Compound	Space group	System	Theory	Remark	Result
freestanding Hf0.5Zr0.5O2 membrane with (100) faces and 8 cation layers, derived from the tetragonal P42/nmc polymorph	-	indexed with a = 3.6 Å, b = 3.6 Å, c = 5.2 Å, alternating Hf/Zr layers, coverage of 1 HF per 37 Å² surface cell on each side	HSE06 on r2SCAN+rVV10 geometries	not checked against measurements; the bare film is only metastable; it may have no barrier to the lower form; only metastable	energy change from the bare film (per HF taken up, negative if favorable) -2.739 eV
W(CO)6 adsorbed on the bare (111) facet of Al	-	molecular adsorbate, areal density 0.91 nm⁻²	r2SCAN+rVV10	this method missed its lab check; at best metastable, as a reacted form is lower in r2SCAN+rVV10	adsorption energy (negative if bound) -0.37 eV
α-quartz GeO2	P3121	N on O's site next to N on O's site, charge -1, spin 1/2, about C1 symmetry, nucleus: Ge with 1 N at 1.75 Å and 3 O at 1.77 to 1.79 Å, 4.39 Å from the atom with the most spin	PBEsol on HSE06 geometries	this charge is never the stable one; the isotropic part lacks core polarization	isotropic ⁷³Ge hyperfine coupling a -16.3 MHz; axial ⁷³Ge hyperfine coupling b (A∥ = a + 2b) -1.14 MHz
CH3CH2I* → CH2CH2I* + H* reaction on toluene-precovered (1.1 toluene/nm²) Mo(110)	-	in-plane cell area 1.75 nm²	harmonic transition-state theory on r2SCAN+rVV10//rev-vdW-DF2	the same calculation in rev-vdW-DF2 missed its lab check on clean surfaces' barriers; the path may rise further; any barrier to entering the layer is left out; only an estimate, as no saddle converged; further bonds break past the saddle	log10 of the reaction probability per collision from the gas (300 °C, if the layer doesn't block it) 0.0
Sn_Ru defect 4.4 Å below the Ru(10-11) surface	-	-	r2SCAN+rVV10 on rescaled rev-vdW-DF2 geometries	the same calculation in rev-vdW-DF2 missed its lab check on pure metals	substitution energy (Sn taken from solid α-Sn, Ru returned to solid Ru) 0.68 eV
a-InGaZnO4 (low density, 5.24 g/cc)	-	Ga atom (bonded to 5 O; to 4 O without the defect; 3.96 Å from the defect) at an O vacancy holding two H (charge 0; as two H on metals; the missing O was bonded to 1 In, 1 Ga and 1 Zn; nearest metals Ga at 1.7 Å, Zn at 2.0 Å, In at 2.6 Å, Zn at 3.0 Å and In at 3.6 Å)	r²SCAN	not checked against measurements; a learned potential made the glass; includes a lasting rearrangement of the glass; with the core hole its sign may differ	initial-state Ga 1s binding-energy shift (relative to its element's mean in the defect-free film) 0.55 eV; initial-state Ga 1s binding-energy shift (relative to the same atom without the defect) 0.69 eV
hydroxylated α-Al2O3(1-102) surface with 4.1 terminal and 4.1 bridging OH groups per nm²	-	surface Al atom (bonded to 5 O, and to Cl of the adsorbate; 1.6 Å below the adsorbate-free surface's top heavy atom) beside reacted HCl (split into Cl (on Al) and H (on O)), 0.82 nm⁻² coverage	r2SCAN on r2SCAN+rVV10 geometries	other products may be lower	Bader charge of Al (ground state) 2.50 e; Bader charge of Al (with the core hole, counting its charge) 2.88 e
β-Si3N4(0001) surface with 6.0 OH and 6.0 NH groups per nm²	-	surface O atom (bonded to Si, and to Al of the adsorbate; accepting 2 H bonds from N; 0.1 Å below the adsorbate-free surface's top heavy atom) beside intact adsorbed AlCl3, 0.67 nm⁻² coverage	HSE06 ΔSCF on r2SCAN+rVV10 geometries	its lab check passed, but had no case like this; the surface is metastable, as it has a lower form; a bond of the surface opens	core-level O 1s binding energy (from the vacuum level of the adsorbate-free surface, calibrated to one measured line) 536.83 eV
F-adsorbed GaAs(110) (θ = 11.8 F/nm², initially adsorbate-free surface)	-	reaction F(g) → F(surface), surface area of 1.35 nm² per cell	RPBE//r2SCAN+rVV10	r2SCAN+rVV10 missed its lab check on metals; a rebuilt layer, which a real surface needn't reach	mean reaction energy (from zero up to this coverage) -4.02 eV
amorphous In-Zn oxide (In:Zn = 1:2)	-	O atom (bonded to 3 Zn; to 1 In and 3 Zn without the defect; 3.13 Å from the defect) at interstitial H (charge -1; as H on metal; nearest metals Zn at 1.6 Å, Zn at 1.7 Å, Zn at 3.2 Å, Zn at 3.2 Å and Zn at 3.2 Å)	LAK on r2SCAN geometries	such values missed their lab check; a learned potential made the glass; usually not the lowest form at this charge	quadrupole coupling C_Q of ¹⁷O 3.67 MHz
amorphous HfO2 with 6.7 OH per nm²	-	reaction O-ZrCl3* + H2O → O-ZrCl2(OH)* + HCl (co-reactant's ligand exchange; following O-H* + ZrCl4 → O-ZrCl3* + HCl; the grafted Zr is bonded to one O and one OH of the surface), 1.19 nm² cell	transition-state theory on r2SCAN+rVV10	this method missed its lab check on barriers; a higher saddle may lie on the way; one patch of a glass that a learned potential made; the barrier may be largely the molecule's release from another site; the products lie above the transition state; the saddle may be that of another motion	log10 of the rate constant of crossing the barrier in s⁻¹ (from the adsorbed state, 400 °C) 7.6
vapor-phase abstraction reaction of Ti(CH3)Cl3 with chlorine atoms producing Ti(CH2)Cl3 and HCl	-	-	ωB97M-V//ωB97X-D3(BJ)	this method missed its lab check on transition metals' reaction enthalpies	reaction enthalpy at 298 K -15.8 kJ/mol; Gibbs energy of reaction at 100 °C and 1 bar -33.6 kJ/mol; Gibbs energy of reaction at 200 °C and 1 bar -38.0 kJ/mol; Gibbs energy of reaction at 300 °C and 1 bar -42.5 kJ/mol; Gibbs energy of reaction at 400 °C and 1 bar -46.8 kJ/mol
clean GaP(001)-2×4 with mixed dimers	-	reaction Al(CH3)3(g) → Al(CH3)2* + CH3* (dissociative adsorption; Al(CH3)2 goes to the P atom and CH3 to the Ga atom) at the two atoms of one dimer (bare Ga and bare P), 2.36 nm² cell	r2SCAN+rVV10	-	length of the new Al-P bond in the product 2.32 Å; length of the new C-Ga bond in the product 1.97 Å
Si-terminated C49-TiSi2(021) with Pt in place of one Si atom in the top plane	-	b the longest axis and a the shortest	BEEF-vdW on rescaled rev-vdW-DF2 geometries	the same calculation in rev-vdW-DF2 missed its lab check on pure metals; the real surface would probably be partly covered by its own adatoms	substitution energy (Pt taken from solid Pt, Si returned to solid Si) -0.24 eV; segregation energy (from the like site 5.4 Å deep, negative if this site is favored) -0.71 eV
Si(OH)F2-CH3 + H2O2 reaction in water (Si–C bond oxidation, low-k OSG cluster model)	-	explicit solvation by 3 extra waters, 1 molar etchant, oxidation in more than one elementary step	ωB97M-V/SMD//B3LYP-D4	this method missed its lab check; the change with temperature is unreliable; probably too high, as this functional overestimates saddles with a long O-O bond	Gibbs energy barrier at 80 °C (largest rise from the reactants or any minimum reached first) 157.3 kJ/mol; log10 of the Eyring rate per bond in s⁻¹ (80 °C, 1 mol/L of etchant) -10.4
reaction Co(iPr-amd)2(g) + CH3CH(CH3)OH(g) → Co(s) + 2 HiPr-amd(g) + CH3C(CH3)O(g)	-	HiPr-amd: N,N'-diisopropylacetamidine, iPr-amd: N,N'-diisopropylacetamidinate	RPBE//rev-vdW-DF2	this method missed its lab check, putting depositions too far uphill	electronic reaction energy -1.35 eV; reaction free energy with each gas at 1 bar (200 °C) -2.44 eV; reaction free energy with each gas at 1 bar (300 °C) -2.65 eV; reaction free energy with each gas at 1 bar (400 °C) -2.86 eV